DFT results

Task: estimate the ωB97M-V//PBE0-D3(BJ) result for the gas-phase reaction GeH3(NEt2) → GeH4 + EtN=CHMe (remark: not checked against measurements).
Answer: HTS − H_reactants at 298 K, single step 310.4 kJ mol⁻¹, Gibbs free energy of activation at 298 K and 1 bar (one step) 309 kJ mol⁻¹, Gibbs free energy of activation at 500 K and 1 bar (one step) 308 kJ mol⁻¹ and Gibbs free energy of activation at 700 K and 1 bar (one step) 307 kJ mol⁻¹

Q: What does r²SCAN-D4//ωB97X-D3(BJ) give for the gas-phase dissociation GaMe(OH2) → Ga(OH2) + CH3 (remark: not checked against measurements)?
A: The bond dissociation energy (BDE) at 0 K is 2.49 eV.